Calculated properties

We ran r2SCAN+rVV10 on CaAcPTe (R3m) and found that its electron DOS mass m_de is 1.1 m₀, its N_C (300 K) is 2.7e+19 per cm³, its energy separation to the next conduction band is 2.34 eV, its hole mass is 0.77 m₀, its density of states effective mass of holes is 1.2 m₀ and its N_v at 300 K is 3.2e+19 per cm³.
We ran r2SCAN+rVV10 on C10H9ClN2O6 (P-1, No. 2) and found that its electron DOS mass m_de is 14 m₀, its N_C (300 K) is 1.3e+21 per cm³, its energy separation to the next conduction band is 0.00 eV, its hole mass is 5.3 m₀, its density of states effective mass of holes is 7.1 m₀ and its N_v at 300 K is 4.7e+20 per cm³.
When strontium tetrachloroaluminate (SrAl2Cl8) (I4_1/acd, No. 142) is calculated with r2SCAN+rVV10, the electron DOS mass m_de is 0.45 m₀, the N_C (300 K) is 7.7e+18 per cm³, the energy separation to the next conduction band is 0.58 eV, the hole mass is 18 m₀, the density of states effective mass of holes is 16 m₀ and the N_v at 300 K is 1.5e+21 per cm³.
When LiNp4O12 (P-1, No. 2) is calculated with r2SCAN, the electron DOS mass m_de is 2.9 m₀, the N_C (300 K) is 1.2e+20 per cm³, the separation between the lowest conduction band and the next one of the same spin is 0.02 eV, the energy offset to the CBM of the other spin channel is 0.10 eV, the hole mass is 29 m₀ and the density of states effective mass of holes is 12 m₀.
When Na2VO(P2O7) (P2_1/c, No. 14) is calculated with r2SCAN+U, the electron DOS mass m_de is 14 m₀, the N_C (300 K) is 1.4e+21 per cm³, the separation between the lowest conduction band and the next one of the same spin is 0.00 eV, the energy offset to the CBM of the other spin channel is 0.02 eV, the hole mass is 8.6 m₀ and the density of states effective mass of holes is 5.0 m₀.
When K2TbYSe4 (P2/m, No. 10) is calculated with r2SCAN+rVV10, the electron DOS mass m_de is 1.3 m₀, the N_C (300 K) is 3.8e+19 per cm³, the energy separation to the next conduction band is 0.00 eV, the hole mass is 0.71 m₀, the density of states effective mass of holes is 1.3 m₀ and the N_v at 300 K is 3.9e+19 per cm³.
We ran r2SCAN+rVV10 on InS (R3m) and found that its electron DOS mass m_de is 0.18 m₀, its N_C (300 K) is 1.9e+18 per cm³, its energy separation to the next conduction band is 1.72 eV, its hole mass is 0.42 m₀, its density of states effective mass of holes is 0.87 m₀ and its N_v at 300 K is 2e+19 per cm³.
When Cs2KBP2 (C2/m, No. 12) is calculated with r2SCAN+rVV10, the electron DOS mass m_de is 1.0 m₀, the N_C (300 K) is 2.7e+19 per cm³, the energy separation to the next conduction band is 0.37 eV, the hole mass is 9.2 m₀, the density of states effective mass of holes is 9.9 m₀ and the N_v at 300 K is 7.8e+20 per cm³.